First-principles data

Crystal; Space group; experiment; Theory; E_f [eV per atom]
TlAgZn7Be7S16; Cm; -; r2SCANh; -1.0
TlBO3; C2/c; -; r2SCAN+rVV10; -1.7
NaLi6Pb8Cl24; P-1; -; HSEsol; -1.4
YSc2; P6/mmm; -; DFT-r2SCAN; 0.1
RuSbAs; P212121; -; DFT-r2SCAN; -0.3
ordered K0.5Na2.5As; Immm; -; r2SCAN+rVV10; -0.5
Mg6PdTi5Br36; P321; -; HSEsol; -1.3
Ca2IrSi3; P6/mmm; -; DFT-r2SCAN; -0.7
CaSc2Hf2N5; C2/m; -; DFT-r2SCAN; -2.0
Hf2Ni3; Cmcm; -; DFT-r2SCAN; -0.4
LiAs3O8; C2/m; -; r2SCAN+rVV10; -1.4
m-GaTe; -; formation enthalpy = -78.8 kJ/mol, or -0.40835 eV/atom (298 K, calorimetry); DFT-HSE06; -0.5
Cu3PSe3S; Pmn21; -; HSEsol; -0.3
LaPt4B; P6/mmm; -; DFT-r2SCAN; -0.9
GeSi7; I-42m; -; DFT-r2SCAN; 0.0
TlGa12As13; R3; -; DFT-r2SCAN; -0.4
ordered Ba0.5Sr0.5RuRhAs2; P-4m2; -; DFT-r2SCAN; -0.9
diaspore-type ScO(OH); -; ScO(OH) (orthorhombic): formation enthalpy = -1093.3 kJ/mol (298 K); r2SCAN+rVV10; -2.9
PbTiI6; P-1; -; r2SCAN+rVV10; -0.8
Sr4ON; P2/m; -; DFT-r2SCAN; -1.3
BaO; P63/mmc; BaO (cubic, Fm-3m): formation enthalpy = -548.1 kJ/mol (298 K); r2SCAN+rVV10; -2.8
ordered Mg0.5Zn0.5GaAlTeSe3; C2; -; r2SCAN+rVV10; -0.8
K4NaIn2SbTe4S4; P-42m; -; r2SCAN+rVV10; -0.9
Ru3Pt; Pmma; -; DFT-r2SCAN; 0.0
CeTh7O16; C2/m; -; DFT-r2SCAN; -4.1
Ti5N6H2; R-3m; -; DFT-r2SCAN; -1.5
Pt33Te31; R3m; -; r2SCAN+rVV10; -0.3
AgPo; P63/mmc; -; DFT-r2SCAN; 0.0
WReO6; Fm-3m; -; DFT-r2SCAN; -2.0
Ga15TiSn7IrO40; P1; -; r2SCANh; -1.9
EuUO4; Cmmm; -; DFT-r2SCAN; -3.4
Bi2SnBr2; R-3m; -; HSE06+D3; -0.4